DFT results

1. the Σ9 (552)/(-1-12)[1-10] asymmetric tilt grain boundary in fcc Cu: PBEsol + Landauer transport (remark: the same calculation in r2SCAN missed its lab check; may depend on the cell's size; the boundary changed form in its last relaxation) resistance-area product 0.183 fΩ m², electron reflection coefficient R (mean), (552) side incidence 18.1 %, electron reflection coefficient R (mean), (1̄1̄2) side incidence 16.5 %, area-normalized Landauer conductance 0.9428 ×10¹⁵ S/m²
2. Σ3 (110) twist grain boundary in fcc Ir: r2SCAN + Landauer transport (remark: this method missed its lab check; may not be converged) resistance-area product 0.613 fΩ m², mean electron reflection probability 55.2 %, area-normalized Landauer conductance 0.9007 ×10¹⁵ S/m²
3. the Σ17 (334)[1-10] symmetric tilt grain boundary in CsCl-type IrAl: PBEsol + Landauer transport (remark: the same calculation in r2SCAN missed its lab check on pure metals' clean boundaries; may not be converged) resistance-area product 8.67 fΩ m², mean electron reflection probability 73.9 %, area-normalized Landauer conductance 0.08524 ×10¹⁵ S/m²
4. Σ51 (772)[1-10] symmetric tilt grain boundary in bcc Nb: PBEsol + Landauer transport (remark: the same calculation in r2SCAN missed its lab check) resistance-area product 0.593 fΩ m², mean electron reflection probability 52.7 %, area-normalized Landauer conductance 0.8895 ×10¹⁵ S/m²
5. Σ93 (825)[11-2] symmetric tilt grain boundary in fcc Rh: PBEsol + Landauer transport (remark: the same calculation in r2SCAN missed its lab check) resistance-area product 0.415 fΩ m², mean electron reflection probability 49.0 %, area-normalized Landauer conductance 1.180 ×10¹⁵ S/m²
6. CsCl-type RuAl(110)–N–CsCl-type RuAl(110) junction with 3.2 N atoms per nm², sequence from the lowest layer up, close-packed atomic rows parallel to each other: PBEsol + Landauer transport (remark: the same calculation in r2SCAN missed its lab check on sharp joins of pure metals; an idealized interface; a lower structure may exist) resistance-area product 0.447 fΩ m², mean electron reflection probability 37.9 %, area-normalized Landauer conductance 0.8474 ×10¹⁵ S/m²
7. asymmetric 41.0° grain boundary (1 -11 7)/(3 -3 1) (Σ57) in fluorite NiSi2: LAK + Landauer transport (remark: the same calculation in r2SCAN missed its lab check on pure metals' clean boundaries) resistance-area product 4.21 fΩ m², electron reflection coefficient R (mean), (1 1̄1 7) side incidence 68.6 %, electron reflection coefficient R (mean), (3 3̄ 1) side incidence 69.3 %, area-normalized Landauer conductance 0.1639 ×10¹⁵ S/m²
8. bcc Mo(110) / Ti-terminated Mn5Si3-type Ti5Si3(10-10) junction, stack order bottom → top, 11:2 coincidence-lattice match, strained by at most 1.1%, twist angle 8° between consecutive crystals' close-packed rows: PBEsol + Landauer transport (remark: the same calculation in r2SCAN missed its lab check on sharp joins of pure metals; an idealized interface) resistance-area product 3.04 fΩ m², average electron reflection coefficient, incident from the bottom Mo 83.9 %, mean electron reflection probability, upper Ti₅Si₃ side 33.7 %, area-normalized Landauer conductance 0.1935 ×10¹⁵ S/m²
9. the Σ9 (221)[1-10] symmetric tilt grain boundary in CsCl-type RhAl: LAK + Landauer transport (remark: the same calculation in r2SCAN missed its lab check on pure metals' clean boundaries) resistance-area product 2.34 fΩ m², mean electron reflection probability 48.6 %, area-normalized Landauer conductance 0.2083 ×10¹⁵ S/m²
10. the Σ3 (110) twist grain boundary in bcc V: PBEsol + Landauer transport (remark: the same calculation in r2SCAN missed its lab check; its magnetic state is unsure) resistance-area product 0.428 fΩ m², mean electron reflection probability 47.9 %, area-normalized Landauer conductance 1.121 ×10¹⁵ S/m²
11. Σ51 (117)[1-10] symmetric tilt grain boundary in rock-salt ZrN: PBEsol + Landauer transport (remark: the same calculation in r2SCAN missed its lab check on pure metals' clean boundaries) resistance-area product 1.42 fΩ m², mean electron reflection probability 60.3 %, area-normalized Landauer conductance 0.4243 ×10¹⁵ S/m²
12. bcc Mo(001) / Ru-terminated CsCl-type RuAl(001) junction, stack given from the bottom up, maximum strain 2.8%, parallel close-packed rows: r2SCAN + Landauer transport (remark: this method missed its lab check on sharp joins of pure metals; an idealized interface) resistance-area product 3.75 fΩ m², average electron reflection coefficient, incident from the bottom Mo 83.0 %, mean electron reflection probability, upper RuAl side 83.4 %, area-normalized Landauer conductance 0.2218 ×10¹⁵ S/m²
13. (415̄3) twin boundary of HCP Ru: LAK + Landauer transport (remark: the same calculation in r2SCAN missed its lab check) resistance-area product 0.661 fΩ m², mean electron reflection probability 50.9 %, area-normalized Landauer conductance 0.7692 ×10¹⁵ S/m²
14. Ru(0001)/TiN(001)/Ru(0001) heterostructure (hcp/B1/hcp, 6 atomic planes of TiN), stack listed bottom to top, 16:11:16 surface unit cells, maximum strain 2.1%, twist between close-packed rows of successive crystals 4° then 4°: r2SCAN + Landauer transport (remark: this method missed its lab check on sharp joins of pure metals; an idealized interface; a lower structure may exist) resistance-area product 2.03 fΩ m², mean electron reflection probability 77.4 %, area-normalized Landauer conductance 0.3813 ×10¹⁵ S/m²
15. fcc Al Σ11[11̄0](113) STGB: r2SCAN + Landauer transport (remark: this method missed its lab check) resistance-area product 0.348 fΩ m², mean electron reflection probability 33.4 %, area-normalized Landauer conductance 0.9584 ×10¹⁵ S/m²
16. the Σ43 (556)[1-10] symmetric tilt grain boundary in bcc W: LAK + Landauer transport (remark: the same calculation in r2SCAN missed its lab check) resistance-area product 1.57 fΩ m², mean electron reflection probability 53.7 %, area-normalized Landauer conductance 0.3408 ×10¹⁵ S/m²
17. Σ13 (31-40)[0001] symmetric tilt grain boundary in hcp Hf: PBEsol + Landauer transport (remark: the same calculation in r2SCAN missed its lab check; may depend on the cell's size) resistance-area product 3.26 fΩ m², mean electron reflection probability 63.1 %, area-normalized Landauer conductance 0.1934 ×10¹⁵ S/m²
18. asymmetric 105° grain boundary (-1 -7 0)/(0 0 1) in C49 ZrSi2: LAK + Landauer transport (remark: the same calculation in r2SCAN missed its lab check on pure metals' clean boundaries; may not be converged) resistance-area product 4.27 fΩ m², electron reflection coefficient R (mean), (1̄ 7̄ 0) side incidence 47.6 %, electron reflection coefficient R (mean), (0 0 1) side incidence 64.7 %, area-normalized Landauer conductance 0.1314 ×10¹⁵ S/m²
19. asymmetric 45.0° grain boundary (4 -4 1)/(-1 -14 10) (Σ99) in fluorite CoSi2: r2SCAN + Landauer transport (remark: this method missed its lab check on pure metals' clean boundaries) resistance-area product 2.24 fΩ m², electron reflection coefficient R (mean), (4 4̄ 1) side incidence 64.3 %, electron reflection coefficient R (mean), (1̄ 1̄4 10) side incidence 64.1 %, area-normalized Landauer conductance 0.2867 ×10¹⁵ S/m²
20. fcc-Ag Σ9 ATGB with boundary planes (771) and (5̄5̄7) and rotation axis [11̄0]: LAK + Landauer transport (remark: the same calculation in r2SCAN missed its lab check; a lower structure may exist) resistance-area product 0.198 fΩ m², electron reflection coefficient R (mean), (771) side incidence 16.7 %, electron reflection coefficient R (mean), (5̄5̄7) side incidence 13.2 %, area-normalized Landauer conductance 0.7538 ×10¹⁵ S/m²
21. hcp Ru(0001) / 2 atomic planes of bcc Ta(110) / hcp Ru(0001) junction, stack listed bottom to top, 11:9:11 surface unit cells, maximum strain 0.1%, twist between close-packed rows of successive crystals 5° then 5°: LAK + Landauer transport (remark: the same calculation in r2SCAN missed its lab check on sharp joins of pure metals; an idealized interface) resistance-area product 1.50 fΩ m², mean electron reflection probability 71.8 %, area-normalized Landauer conductance 0.4777 ×10¹⁵ S/m²
22. fcc-Al(111)/rs-TiN(001)/fcc-Al(111) with a 4-atomic-layer TiN film, stack read upward, surface meshes matched 12:10:12 by count, imposed strain up to 3.7%, close-packed rows and the two electrodes each aligned: r2SCAN + Landauer transport (remark: this method missed its lab check on sharp joins of pure metals; an idealized interface) resistance-area product 1.80 fΩ m², mean electron reflection probability 71.0 %, area-normalized Landauer conductance 0.3933 ×10¹⁵ S/m²